Computed values

| Crystal | Symmetry | Case | Theory | Result | experimental value |
|---|---|---|---|---|---|
| diamond (carbon) | - | (110) face, hydrogen-terminated film, 12.6 Å thick | PBE0@PBE | theoretical smallest direct gap 3.404 eV | bulk C (diamond, Fd-3m): smallest direct gap 7.3 eV (Γ25'v to Γ15c) |
| ordered Mg0.5Zn0.5Te | P3m1 | - | PBEsol | lattice constant a 4.400 Å; lattice constant c 7.303 Å; density 4.677 g/cm³; mean distance to the nearest neighbour 2.672 Å; mean distance from Zn to its 4 nearest neighbours 2.664 Å | - |
| TiSiC2(11-20) surface | R3m | 7.9 Å thick film | HSE06 | theoretical band gap 1.46 eV | - |
| CdAlGaS4 | I-4 | - | PW91 | electron effective mass 0.24 m_e | - |
| SrZn2Ag(110) surface | P4/mmm | 9.7 Å thick film | r²SCAN | surface energy 0.36 J/m2 | - |
| PtNi5(110) surface | Pmmm | 8.4 Å thick film | PBE | theoretical band gap 0.00 eV | - |
| TiNbGa2(110) surface | Pmmm | 4.5 Å thick film | LDA | work function 5.10 eV | - |
| ordered Ge2.5Si0.5N4 | I-4 | sulfur atom occupying a nitrogen lattice site (SN) (next to 3 Ge), site fraction 1/16 | PBEsol | theoretical widest gap near the Fermi level 1.213 eV; theoretical gap between filled and empty levels 0.000 eV | - |